At the DFT (r2SCAN) level, Ga2STe2 in Imm2, No. 44 (P = 6 GPa) shows a lattice constant a of 3.994 Å, a lattice constant b of 11.70 Å, a lattice constant c of 5.370 Å, a density of 5.647 g/cm³, a mean distance to the nearest neighbour of 2.355 Å and a shortest distance from Te to its first shell of neighbours of 2.583 Å.
At the hybrid DFT (HSE06) level, MgMoO4 in P21/c shows a lattice constant a of 6.034 Å, a lattice constant b of 10.28 Å, a lattice constant c of 11.89 Å, a density of 1.924 g/cm³, a mean distance to the nearest neighbour of 1.779 Å and a β of the conventional cell of 120.4 °.
At the DFT (r2SCAN) level, ordered Ga0.4Al0.6P0.2Sb0.8 in R3m, No. 160 shows a lattice constant a of 4.257 Å, a lattice constant c of 52.18 Å, a density of 4.491 g/cm³ and a mean distance to the nearest neighbour of 2.570 Å.
According to DFT (r2SCAN), In4BiSb2Se in I-42m has a lattice constant a of 6.606 Å, a lattice constant c of 13.16 Å, a density of 5.728 g/cm³, a mean distance to the nearest neighbour of 2.821 Å, a shortest distance from Se to its first shell of neighbours of 2.785 Å and a longest distance from Se to its first shell of neighbours of 2.785 Å.